DFT results

Calculations on ZrIrSn [P-62m, No. 189] with DFT-r2SCAN yield a formation energy of -0.81 eV per atom.

With DFT-r2SCAN, we obtain for CdBe2SiSe5 [P1, No. 1] a calculated band gap of 2.71 eV.

Calculations on Au deposited at 260 K and 0.003 ML/s on Pd(100) under −2% strain with PBE barriers and bonds in kinetic Monte Carlo yield a log10 of the islands per cm² of 12.71 and a seed left bare at 1 ML of 3.61 %.

With DFT-HSE06, we obtain for RbGeBr3 [Pna21, No. 33] a calculated band gap of 2.52 eV. When RbGeBr3 (perovskite) is measured, the band gap is 2.74 eV.

With our DFT code (PBEsol), we obtain for 20 nm Si:As ([As] = 1×10²¹ cm⁻³) on Si:Ga ([Ga] = 1×10¹⁷ cm⁻³) after a 1250 °C/0.05 s anneal a drive-in of 8.11 nm, a sheet resistance of 253 Ω/sq, a slope at the junction of 0.650 nm/decade and an active dopant at the surface of 22.7 10¹⁹ cm⁻³.

Calculations on threefold vacancy beside Sc and Y in HfO2, 4 nm on 3.35 nm of SiO2 with VASP (PBEsol, Makov-Payne) yield a binding energy of 1.62 eV, a memory window of 3.00 V, a log10 of the retention time in s of 5.65 and a log10 of the erase time in s of -3.16.

With DFT-PBE, we obtain for the (103) SrRh2P2 surface [I4/mmm, No. 139] a surface energy of 0.70 J/m².

Calculations on Na2CoIrS4 [R-3m, No. 166] with r²SCAN+rVV10 yield a volume of 16.8 Å³ per atom.

Calculations on Th2N2Te [P-3m1] with r²SCAN+rVV10 yield a magnetic moment of 0.00 μB per atom.

Calculations on the (41-50) surface of Er3Pt4 [R-3] with DFT-r2SCAN yield a surface energy of 1.38 J/m².

Calculations on SrZnOS [P63mc] with r²SCAN with spin-orbit coupling yield a Rashba coefficient of the conduction edge in r2SCAN of 0.02 eV Å and a valley splitting of the valence edge in r2SCAN of 0.000 meV.

With DFT-r2SCAN, we obtain for K3VO4 [Pnma] a formation energy of -2.36 eV per atom.

Calculations on HfBrCl [P-3m1, No. 164] with HSE06+D3 yield a volume of 21.4 Å³ per atom.

Calculations on Li4ZnBeO4 [I222, No. 23] with DFT-r2SCAN yield a magnetic moment of 0.00 μB per atom.

With DFT-PBE, we obtain for LuIr3 [Pm-3m, No. 221] a formation energy of -0.46 eV per atom.

Calculations on WSe2-based alloy (MoSe2 fraction: 40%, dopant: Nb, doping level: 10^20.7/cm³, growth temp.: 1100 °C, anion share: 0.8) with VASP (PBEsol) yield a log10 of the holes per cm³ of 20.70, an acceptor level of 0.0810 eV, a log10 of the solubility per cm³ of 21.16 and a supersaturation of -0.329 eV.